r2SCAN meta-GGA run on wurtzite GaN with Be on 12.5% of the cation sites and Si on 12.5% of the cation sites, stress-free, one quasi-random Ga36Be6Si6N48 cell, lowest unconstrained path found for polarization reversal in 48 formula units (remark: not checked against measurements) finished: switching barrier = 91.4 meV per formula unit
r2SCAN+rVV10 run on Ge,Sn-codoped polar orthorhombic ZrO₂ (Pca2₁) with 6.25% Ge and 6.25% Sn on the cation sites, 0 GPa, one Zr₂₈Ge₂Sn₂O₆₄ quasirandom supercell, lowest of the unconstrained ferroelectric switching paths found, 32 formula units (remark: not checked against measurements; the path passes a structure below both polar states) finished: switching barrier = 2.0 meV per formula unit
r2SCAN+rVV10 run on polar orthorhombic (Pca21) HfO2 with N on 3.12% of the anion sites and compensating vacancies on 1.56% of the O sites, (001) film at -2% biaxial strain, Hf32O61N2 cell, uniform polarization reversal with the polar and spacer layers swapping roles (remark: not checked against measurements) finished: switching barrier = 88.1 meV per formula unit, energy of the reversed state relative to the start, with the dopants left in place = 38.7 meV per formula unit, spontaneous polarization (half the charge switched along c) = 57.8 μC/cm²
DFT-LDA run on wurtzite AlN with Ca on 16.7% of the cation sites and Hf on 16.7% of the cation sites, (0001) film at -2% biaxial strain, one quasi-random Al32Ca8Hf8N48 cell, lowest unconstrained path found for polarization reversal in 48 formula units (remark: not checked against measurements) finished: switching barrier = 40.2 meV per formula unit
HSE06 on r2SCAN+rVV10 geometries run on polar orthorhombic (Pca21) ZrO2 with Sn on 6.25% of the cation sites, (111) film at 0% biaxial strain, one quasi-random Zr30Sn2O64 cell, lowest unconstrained path found for polarization reversal in 32 formula units (remark: not checked against measurements) finished: switching barrier = 32.0 meV per formula unit
DFT (PBEsol) run on vacancy-compensated Gd-doped Pca2₁ HfO₂, Gd on 6.25% of cation sites and vacancies on 1.56% of O sites, +1% biaxially strained (001) film, disorder represented by a single Hf₃₀Gd₂O₆₃ SQS, concerted polarization flip via Pbcm as the oxygens pass between cations from one side of their plane to the other (remark: not checked against measurements) finished: switching barrier = 163.9 meV per formula unit, energy of the reversed state relative to the start, with the dopants left in place = 3.7 meV per formula unit, spontaneous polarization (half the charge switched along c) = 67.8 μC/cm²
r2SCAN+rVV10 run on polar orthorhombic (Pca21) Hf₀.₅Zr₀.₅O₂ with S on 1.56% of the anion sites, σ = 0, one Hf₁₆Zr₁₆O₆₃S SQS supercell, coherent polarization reversal with polar/spacer layer exchange (remark: not checked against measurements; another path to the same state is lower) finished: switching barrier = 90.3 meV per formula unit
r2SCAN+rVV10 run on Sr,W-codoped polar orthorhombic ZrO₂ (Pca2₁) with 3.12% Sr and 3.12% W on the cation sites, 0 GPa, one Zr₃₀SrWO₆₄ quasirandom supercell, lowest of the unconstrained ferroelectric switching paths found, 32 formula units (remark: not checked against measurements) finished: switching barrier = 16.6 meV per formula unit
DFT (PBEsol) run on La,V-codoped polar orthorhombic HfO₂ (Pca2₁) with 3.12% La and 3.12% V on the cation sites, 0 GPa, one Hf₃₀LaVO₆₄ quasirandom supercell, lowest of the unconstrained ferroelectric switching paths found, 32 formula units (remark: not checked against measurements) finished: switching barrier = 38.3 meV per formula unit
r2SCAN+rVV10 run on vacancy-compensated Lu-doped Pca2₁ HfO₂, Lu on 6.25% of cation sites and vacancies on 1.56% of O sites, 0% biaxially strained (001) film, disorder represented by a single Hf₃₀Lu₂O₆₃ SQS, concerted polarization flip via Pbcm as the oxygens pass between cations from one side of their plane to the other (remark: not checked against measurements) finished: switching barrier = 170.8 meV per formula unit, energy of the reversed state relative to the start, with the dopants left in place = 2.5 meV per formula unit, spontaneous polarization (half the charge switched along c) = 67.2 μC/cm²
r2SCAN+rVV10 run on wz-AlN:Zn,Ti with 16.7% Zn and 16.7% Ti as percentages of all cation sites, (0001) film biaxially strained by +1%, one Al₃₂Zn₈Ti₈N₄₈ SQS, P reversal in 48 f.u., lowest path found, path unconstrained (remark: not checked against measurements) finished: switching barrier = 77.1 meV per formula unit
r2SCAN+rVV10 run on polar orthorhombic (Pca21) HfO2 with Si on 6.25% of the cation sites and Sn on 6.25% of the cation sites, stress-free, one quasi-random Hf28Si2Sn2O64 cell, uniform polarization reversal with the polar and spacer layers swapping roles (remark: not checked against measurements; the polar phase is strongly distorted) finished: switching barrier = 18.8 meV per formula unit, energy of the reversed state relative to the start, with the dopants left in place = -4.2 meV per formula unit, spontaneous polarization (half the charge switched along c) = 32.2 μC/cm²
DFT-LDA run on Ba,W-codoped polar orthorhombic ZrO₂ (Pca2₁) with 6.25% Ba and 6.25% W on the cation sites, zero stress, single Zr₂₈Ba₂W₂O₆₄ SQS, homogeneous polarization switching via the tetragonal phase (remark: not checked against measurements; probably an upper bound; the tetragonal structure is distorted) finished: switching barrier = 10.7 meV per formula unit
DFT (PBEsol) run on wz-AlN:Zn,Sn with 8.33% Zn and 8.33% Sn as percentages of all cation sites, 0 GPa, one Al₄₀Zn₄Sn₄N₄₈ quasirandom supercell, lowest of the unconstrained ferroelectric switching paths found, 48 formula units (remark: not checked against measurements) finished: switching barrier = 90.5 meV per formula unit
r2SCAN meta-GGA run on wz-GaN:Zn,W with 37.5% Zn and 12.5% W as percentages of all cation sites, unstressed, one Ga₂₄Zn₁₈W₆N₄₈ SQS, uniform polarity inversion across the flat-layer hexagonal state (remark: not checked against measurements; a structure has almost no gap, so the k-mesh may be too coarse; an electronic state is unsure) finished: switching barrier = 227.8 meV per formula unit, energy of the reversed state relative to the start, with the dopants left in place = 12.0 meV per formula unit
r2SCAN+rVV10 run on vacancy-compensated Sr-doped Pca2₁ Hf₀.₅Zr₀.₅O₂, Sr on 3.12% of cation sites and vacancies on 1.56% of O sites, (111) film, -1% biaxial strain, Zr₁₆Hf₁₅SrO₆₃ SQS cell, homogeneous polarization switching via the tetragonal phase (remark: not checked against measurements) finished: switching barrier = 62.2 meV per formula unit, energy of the reversed state relative to the start, with the dopants left in place = 36.5 meV per formula unit, spontaneous polarization (half the charge switched along c) = 50.7 μC/cm², spontaneous polarization (normal to the film) = 29.9 μC/cm²
HSE06 on r2SCAN+rVV10 geometries run on Pca2₁ HfO₂ with 3.12% La on cation sites and 1.56% H on anion sites, 0 GPa, one Hf₃₁LaO₆₃H quasirandom supercell, lowest of the unconstrained ferroelectric switching paths found, 32 formula units (remark: not checked against measurements) finished: switching barrier = 70.0 meV per formula unit
DFT (PBEsol) run on Si,Ce-codoped polar orthorhombic HfO₂ (Pca2₁) with 3.12% Si and 3.12% Ce on the cation sites, 0 GPa, one Hf₃₀SiCeO₆₄ quasirandom supercell, lowest of the unconstrained ferroelectric switching paths found, 32 formula units (remark: not checked against measurements; the saddle is unconfirmed) finished: switching barrier = 28.3 meV per formula unit
r2SCAN+rVV10 run on Y,Ta-codoped polar orthorhombic HfO₂ (Pca2₁) with 6.25% Y and 6.25% Ta on the cation sites, (001) film biaxially strained by 0%, one Hf₂₈Y₂Ta₂O₆₄ SQS, P reversal in 32 f.u., lowest path found, path unconstrained (remark: not checked against measurements) finished: switching barrier = 37.7 meV per formula unit
HSE06 on r2SCAN+rVV10 geometries run on vacancy-compensated Lu-doped Pca2₁ ZrO₂, Lu on 6.25% of cation sites and vacancies on 1.56% of O sites, (001) film biaxially strained by +2%, one Zr₃₀Lu₂O₆₃ SQS, P reversal in 32 f.u., lowest path found, path unconstrained (remark: not checked against measurements; the path passes a structure below both polar states) finished: switching barrier = 2.6 meV per formula unit
DFT-LDA run on Al,W-codoped polar orthorhombic ZrO₂ (Pca2₁) with 6.25% Al and 3.12% W on the cation sites, no applied stress, one quasirandom Zr₂₉Al₂WO₆₄ supercell, single-domain homogeneous reversal, Pbcm-mediated, O crossing from one side of the cation planes to the other (remark: not checked against measurements) finished: switching barrier = 128.8 meV per formula unit, energy of the reversed state relative to the start, with the dopants left in place = 10.2 meV per formula unit, spontaneous polarization (half the charge switched along c) = 73.0 μC/cm²
DFT (PBEsol) run on wurtzite polymorph of GaN with As substituting for 2.08 of every 100 anions, stress: 0, cell: Ga₄₈N₄₇As, polarization switching: homogeneous, path: via layered hexagonal (remark: not checked against measurements) finished: switching barrier = 468.9 meV per formula unit, energy of the reversed state relative to the start, with the dopants left in place = 0.0 meV per formula unit, spontaneous polarization (half the charge switched along c) = 132.4 μC/cm²
r2SCAN+rVV10 run on wurtzite Al0.75Sc0.25N with Ca on 4.17% of the cation sites and Hf on 4.17% of the cation sites, stress-free, one quasi-random Al32Sc12Hf2Ca2N48 cell, uniform polarization reversal through the layered hexagonal structure (remark: not checked against measurements) finished: switching barrier = 100.9 meV per formula unit, energy of the reversed state relative to the start, with the dopants left in place = 19.3 meV per formula unit, spontaneous polarization (half the charge switched along c) = 109.7 μC/cm²
DFT (PBEsol) run on Pca2₁ ZrO₂ with 3.12% La on cation sites and 1.56% H on anion sites, 0 GPa, one Zr₃₁LaO₆₃H quasirandom supercell, lowest of the unconstrained ferroelectric switching paths found, 32 formula units (remark: not checked against measurements; its saddle is one of uniform reversal) finished: switching barrier = 40.4 meV per formula unit